Calculated properties

When Hg$_{3}$Te$_{2}$I$_{2}$ in I2$_{1}$3 is calculated with HSE, the calculated least direct gap is 2.53 eV. Experiment gives Hg3Te2I2 (C2/c) a band gap of 1.93 eV.

We ran HSE on Na2CuSb in F-43m and found that its calculated least direct gap is 0.58 eV, its density is 4.68 g/cm³ and its energy above competing phases is 136 meV/atom.

When ordered K$_{0.5}$Na$_{0.5}$MgH$_{3}$ in P$\bar{3}$1m is calculated with HSE, the calculated least direct gap is 4.58 eV, the density is 1.25 g/cm³ and the energy above competing phases is 54 meV/atom.

When LaCuZnP$_{2}$ in P3m1 is calculated with HSE, the calculated least direct gap is 1.32 eV.

When KAu$_{2}$As in I4$_{1}$/amd is calculated with HSEsol, the calculated least direct gap is 0.99 eV, the density is 6.54 g/cm³ and the energy above competing phases is 66 meV/atom.

We ran HSE on rhombohedral BiAlO3 in R3c and found that its calculated least direct gap is 4.01 eV.

We ran r2SCAN+U on Sr$_{2}$MnOF$_{5}$ in C2/m and found that its calculated least direct gap is 2.63 eV.

When MgZnS2 in I-42d is calculated with r2SCANh, the calculated least direct gap is 4.02 eV, the density is 3.03 g/cm³ and the energy above competing phases is 26 meV/atom.

When MgOsO$_{4}$ in Cmmm is calculated with HSE, the calculated least direct gap is 1.72 eV.

When Rb$_{2}$YbZnF$_{6}$ in Fm$\bar{3}$m is calculated with HSE, the calculated least direct gap is 1.61 eV.

We ran HSE on Rb$_{2}$AgSbI$_{6}$ in P$\bar{3}$ and found that its calculated least direct gap is 2.93 eV.

When ordered Y$_{2}$GeBr$_{0.5}$Cl$_{1.5}$ in P3m1 is calculated with HSEsol, the calculated least direct gap is 0.91 eV, the density is 4.15 g/cm³ and the energy above competing phases is 1 meV/atom.

We ran HSE on Sr$_{2}$PdH$_{4}$ in R3m and found that its calculated least direct gap is 1.89 eV.

We ran r²SCAN on HgHfSe$_{2}$ in R$\bar{3}$m and found that its calculated least direct gap is 0.82 eV.

When BaSiH$_{2}$ in Pnma is calculated with HSE, the calculated least direct gap is 0.47 eV.

When PbSbF$_{5}$ in Amm2 is calculated with PBE0, the calculated least direct gap is 6.70 eV, the density is 6.04 g/cm³ and the energy above competing phases is 20 meV/atom.

When Ag$_{2}$Zr$_{5}$Se$_{11}$ in C2/m is calculated with HSE, the calculated least direct gap is 1.12 eV.

We ran HSE on LaCOB in Cm and found that its calculated least direct gap is 6.06 eV.

When O3-type sodium chromite is calculated with r2SCAN+rVV10, the calculated least direct gap is 2.95 eV.

When KBaVSe$_{4}$ in P2$_{1}$/m is calculated with GGA-PBE, the calculated least direct gap is 1.09 eV.

We ran HSE on ordered CsIn$_{0.5}$Ga$_{0.5}$F$_{3}$ in Fm$\bar{3}$m and found that its calculated least direct gap is 5.20 eV.

We ran HSEsol on KNa$_{2}$AsS$_{4}$ in I$\bar{4}$2m and found that its calculated least direct gap is 3.13 eV, its density is 2.35 g/cm³ and its energy above competing phases is 2 meV/atom.

When Li$_{5}$Fe$_{3}$F$_{12}$ in P1 is calculated with r2SCAN+U, the calculated least direct gap is 2.76 eV.

When thallium(I) fluoride in I$\bar{4}$3m is calculated with GGA-PBE, the calculated least direct gap is 2.19 eV.

When BaCuSF in P4/nmm is calculated with HSE, the calculated least direct gap is 2.82 eV, the density is 5.45 g/cm³ and the energy above competing phases is -8 meV/atom. Experimentally, it has a band gap of 3.2 eV (P4/nmm, 298 K, bulk, undoped).

When Hg$_{2}$SiSe$_{4}$ in I$\bar{4}$ is calculated with HSE, the calculated least direct gap is 1.73 eV.

When Ruddlesden-Popper Ba$_{2}$ZrO$_{4}$ in I4/mmm is calculated with HSE, the calculated least direct gap is 4.81 eV, the density is 6.07 g/cm³ and the energy above competing phases is -10 meV/atom.

When NiZrTa$_{2}$O$_{8}$ in P2 is calculated with GGA-PBE, the calculated least direct gap is 1.49 eV.

We ran HSE on Ra2P2PoS5 in P-1 and found that its calculated least direct gap is 2.29 eV.

We ran HSE on KBe$_{2}$H$_{5}$ in P6mm and found that its calculated least direct gap is 4.71 eV.

When Li$_{2}$VO(PO$_{4}$) in C2/c is calculated with r2SCAN+U, the calculated least direct gap is 1.12 eV.

When Hg$_{3}$Te$_{2}$At$_{2}$ in I2$_{1}$2$_{1}$2$_{1}$ is calculated with HSE, the calculated least direct gap is 1.87 eV.